monoclinic Au9Pt2Ni (space group C2/m, No. 12), under biaxial strain of -1.5% in the (001) plane
functional: HSE06
DOS within ~0.4 eV of E_F: 0.346 states/eV per atom
strain energy E_s: 5.462 meV atom⁻¹
average in-plane stress (tensile positive): -3.744 GPa

YSc2Pt6Pd3 (space group C2/m)
functional: WC
DOS within ~0.4 eV of E_F: 0.702 states/eV per atom